Formula  Symmetry  Theory  Electronic density of states near the Fermi level (within about 0.4 eV) [states/eV per atom]
Sn3SbBi3  P-1, no. 2  optB88-vdW  0.535
HfIrAl5  P4/mmm  HSE06  0.273